{"formula": "freestanding HfO2 membrane with (001) faces and 6 cation layers, derived from the polar oIII polymorph (Pca2_1)", "case": "polar c axis, 2 HF adsorbed on each surface per 26 Å² cell, surfaces labeled by the as-cut polarization", "xc": "r2SCAN on r2SCAN+rVV10 geometries", "remark": "not checked against measurements", "total energy of the corresponding bulk phase relative to the bulk m-phase (P21/c) [meV per cation]": 61.7}
{"formula": "slab model of the tetragonal Hf0.5Zr0.5O2 (101) surface (P42/nmc, free-standing, 2 cation layers)", "case": "indexed on a 3.6 × 3.6 × 5.2 Å cell, Hf and Zr in alternate planes, in-plane lattice relaxed, with areas as cut, bare", "xc": "HSE06 on r2SCAN+rVV10 geometries", "remark": "not checked against measurements", "total energy of the corresponding bulk phase relative to the bulk m-phase (P21/c) [meV per cation]": 124.8}
{"formula": "freestanding ZrO2 membrane with (001) faces and 6 cation layers, derived from the polar oIII polymorph (Pca2_1)", "case": "polar c axis, 3 H2O adsorbed on each surface per 27 Å² cell, surfaces labeled by the as-cut polarization", "xc": "LDA on r2SCAN+rVV10 geometries", "remark": "not checked against measurements", "total energy of the corresponding bulk phase relative to the bulk m-phase (P21/c) [meV per cation]": 40.1}